First-principles data

We ran r2SCAN and r2SCAN+rVV10 on BaAgSb (space group P6$_3$/mmc, #194) and found that its highest LO frequency of the IR-active modes is 159 1/cm.

When Sr2CaP4 (space group Fdd2) is calculated with r2SCAN and r2SCAN+rVV10, the highest LO frequency of the IR-active modes is 411 1/cm.

When Ba$_2$Cu$_2$ThS$_5$ (space group C2/m, #12) is calculated with r2SCAN, the highest LO frequency of the IR-active modes is 337 1/cm.

We ran r2SCAN on TiP2S6 (space group Fdd2) and found that its highest LO frequency of the IR-active modes is 618 1/cm.

We ran r2SCAN and HSE06 on IrO6Sr2Zn (space group I4/m) and found that its highest LO frequency of the IR-active modes is 742 1/cm.

When CuNi$_9$O$_{10}$ (space group P$\bar{1}$, #2) is calculated with r2SCAN+U and HSE06, the highest LO frequency of the IR-active modes is 604 1/cm.

We ran r2SCAN on BaAgSeF (space group P4/nmm, #129) and found that its highest LO frequency of the IR-active modes is 338 1/cm.

We ran r2SCAN on LaGaTeO6 (space group P-31c) and found that its highest LO frequency of the IR-active modes is 739 1/cm.

We ran r2SCAN on Na5Hf2F13 (space group C2/m) and found that its highest LO frequency of the IR-active modes is 596 1/cm.

When Ag$_2$MgF$_4$ (space group Cmmm, #65) is calculated with r2SCAN, the highest LO frequency of the IR-active modes is 517 1/cm.

We ran r2SCAN and r2SCAN+rVV10 on CsSmZnTe$_3$ (space group Cmcm, #63) and found that its highest LO frequency of the IR-active modes is 194 1/cm.

We ran r2SCAN on RbHfF$_5$ (space group Cmce, #64) and found that its highest LO frequency of the IR-active modes is 590 1/cm.

We ran r2SCAN on Ba$_3$(BO$_3$)$_2$ (barium orthoborate) (space group R$\bar{3}$c, #167) and found that its highest LO frequency of the IR-active modes is 1292 1/cm.

When Na2CrH2F8 (space group C2/m) is calculated with r2SCAN+U and HSE06, the highest LO frequency of the IR-active modes is 3310 1/cm.

We ran r2SCAN+U and HSE06 on SrMgCo(PO4)2 (space group P-1) and found that its highest LO frequency of the IR-active modes is 1171 1/cm.

When pyrite-type tin dioxide (space group Pa$\bar{3}$, #205) is calculated with r2SCAN, the highest LO frequency of the IR-active modes is 693 1/cm.

We ran r2SCAN on AgZnGaS3 (space group Cm) and found that its highest LO frequency of the IR-active modes is 410 1/cm.

We ran r2SCAN and HSE06 on SrLaMgRuO6 (space group Pc, No. 7) and found that its highest LO frequency of the IR-active modes is 741 1/cm.

We ran r2SCAN on beta1-K2ThF6 and found that its highest LO frequency of the IR-active modes is 440 1/cm.

When Ca$_3$Ga$_2$Ge$_3$O$_{12}$ (calcium gallium germanium garnet) (space group Ia$\bar{3}$d, #230) is calculated with r2SCAN, the highest LO frequency of the IR-active modes is 800 1/cm.

We ran r2SCAN on SrCu$_2$S$_2$ (space group Pnma, #62) and found that its highest LO frequency of the IR-active modes is 289 1/cm.

When CrZrNbO6 (space group P42nm) is calculated with r2SCAN+U and HSE06, the highest LO frequency of the IR-active modes is 797 1/cm.

We ran r2SCAN+U and HSE06 on Al$_4$VO$_7$ (space group Cmcm, #63) and found that its highest LO frequency of the IR-active modes is 970 1/cm.

We ran r2SCAN and r2SCAN+rVV10 on Hg$_2$SnSe$_4$ (space group I$\bar{4}$, #82) and found that its highest LO frequency of the IR-active modes is 246 1/cm.

When Sb$_2$S$_3$ (antimony trisulfide) (space group R$\bar{3}$m, #166) is calculated with r2SCAN and r2SCAN+rVV10, the highest LO frequency of the IR-active modes is 275 1/cm.

When YCuS$_2$ (space group P2/m, #10) is calculated with r2SCAN, the highest LO frequency of the IR-active modes is 333 1/cm.

When BaZnSi$_3$O$_8$ (space group P$\bar{1}$, #2) is calculated with r2SCAN, the highest LO frequency of the IR-active modes is 1179 1/cm.

When ordered In$_{0.25}$Ga$_{0.75}$N (space group Cm, #8) is calculated with r2SCAN, the highest LO frequency of the IR-active modes is 715 1/cm.

When Sr$_3$Co$_2$NbO$_9$ (space group C2, #5) is calculated with r2SCAN+U and HSE06, the highest LO frequency of the IR-active modes is 831 1/cm.

When chalcopyrite GaAs$_{0.5}$P$_{0.5}$ (space group I$\bar{4}$2d, #122) is calculated with r2SCAN, the highest LO frequency of the IR-active modes is 383 1/cm.

When BaHgO$_2$ (space group R$\bar{3}$m, #166) is calculated with r2SCAN, the highest LO frequency of the IR-active modes is 707 1/cm.

When BaMo$_2$O$_3$(PO$_4$)(P$_2$O$_7$) (space group Cc, #9) is calculated with r2SCAN+U and HSE06, the highest LO frequency of the IR-active modes is 1227 1/cm.